Simulation summary

With PET-OMAD-S (machine-learned potential), we obtain for the (0 0 1) surface of B1 KCl (film thickness 12.5 Å) a surface energy of 0.13 J/m2. As measured, the (001) surface of KCl (Fm-3m) has a surface energy of 0.11 J/m² (single crystal, (001) face, 298 K, in air, cleavage).

Calculations on the (111) surface of bcc Fe in Im-3m (4.0 Å film) with LDA (remark: doubtful: it includes the strain energy of another functional's geometry) yield a surface energy of 3.39 J/m2. In experiments on Fe (Im-3m), the mean surface energy is 1.95 J/m² (in ultra high vacuum or helium).

With LDA, we obtain for the (1 1 1) surface of LuIn3 in Pm-3m (film thickness 10.4 Å) (remark: doubtful: it includes the strain energy of another functional's geometry) a surface energy of 0.93 J/m2.

Calculations on the (1 0 0) surface of D022 VAl3 in I4/mmm (film thickness 5.7 Å) with vdW-DF (remark: doubtful: it includes the strain energy of another functional's geometry) yield a surface energy of 1.82 J/m2.

With PBEsol, we obtain for the (001) surface of Ta2NbGe6 in C222 (13.6 Å film) (remark: doubtful: it includes the strain energy of another functional's geometry) a surface energy of 2.05 J/m2.

With rev-vdW-DF2, we obtain for the (11-20) surface of WC-type NbN in P-6m2 (8.8 Å film) (remark: doubtful: it includes the strain energy of another functional's geometry) a surface energy of 3.33 J/m2.

With PET-MAD-S 1.6 (machine-learned potential), we obtain for the (0 1 0) surface of SiC in Cm (film thickness 8.4 Å) a surface energy of 1.23 J/m2. In the lab, SiC (hexagonal, P63mc) shows a mean surface energy of 3 J/m².

With r²SCAN, we obtain for the (1 1 0) surface of LaGaSb2 in C2221 (film thickness 12.8 Å) (remark: doubtful: it includes the strain energy of another functional's geometry) a surface energy of 0.91 J/m2.

Calculations on the (0 0 1) surface of β-MoB (film thickness 6.1 Å) with PBE (remark: doubtful: it includes the strain energy of another functional's geometry) yield a surface energy of 3.44 J/m2.

Calculations on the (1 0 0) surface of TiMo in Cmmm (film thickness 14.3 Å) with LDA yield a surface energy of 3.01 J/m2.

With MACE-MPA-0 (machine-learned potential), we obtain for the (1 0 0) surface of θ-Al2O3 (film thickness 17.4 Å) a surface energy of 0.63 J/m2. Experiment gives Al2O3 (phase not stated) a mean surface energy of 0.905 J/m² (polycrystal).

With PET-MAD-S 1.6 (machine-learned potential), we obtain for the (11-20) surface of ZrTiCS in R3m (film thickness 8.4 Å) a surface energy of 2.24 J/m2.